First-principles data

| compound | case | method | remark | calculated band gap (counting any defect levels) [eV] |
|---|---|---|---|---|
| rock salt Al0.75Sc0.25N with La on 4.17% of the cation sites | stress-free, one quasi-random Al34Sc12La2N48 cell | DFT-r2SCAN | the same calculation in HSE06 missed its lab check | 1.6 |